DFT results

compound & space group & functional & net magnetization [μB/atom] \\
\hline
orthorhombic Au14 Mn1 Zn1 & Amm2 & r2SCAN & 0.0 \\
CsTlNpBr6 & P-31c & r²SCAN+U & 0.3 \\
K2Cu2PuTe4 & C2/m & r²SCAN+rVV10 & 0.0 \\
orthorhombic B3 Fe8 Si2 & Pmmn & r2SCAN & 1.3 \\
Tl3CuMn2Cl8 & P-3m1 & r²SCAN+U+rVV10 & 0.0 \\
NiThF6 & Fm-3m & r²SCAN+U & 0.0 \\
monoclinic Cu1 F6 Hg1 Li2 & P2$_1$/c & r²SCAN+U & 0.0 \\
tetragonal Br2 Gd1 O2 Sb1 & P4mm & r²SCAN+rVV10 & 0.0 \\
monoclinic Cr1 Ga1 O3 & C2/c & r²SCAN+U & 0.0 \\
(NH4)3KCu2Cl8·4H2O & P-4 & r²SCAN+rVV10 & 0.1 \\
monoclinic Ba3 Co1 O9 Tc2 & C2/m & r²SCAN+U & 0.0 \\
rhombohedral Ni15 Ru2 Y2 & R$\bar{3}$m & r2SCAN & 0.6 \\
Sc3NbO & Pm-3m & r2SCAN & 0.2 \\
monoclinic Br5 Np1 Sn1 & P2$_1$/m & r²SCAN+rVV10 & 0.6 \\
βII-lithium cobalt orthosilicate & - & r²SCAN+U & 0.0 \\
cubic Mn4 Mo1 Nb1 & F$\bar{4}$3m & r2SCAN & 0.0 \\